Simulation summary

With DFT-r2SCAN, we obtain for SrThPt4 (space group F-43m) (face: (1 0 0)) a relative area of the {100} form in the equilibrium morphology of 58 %.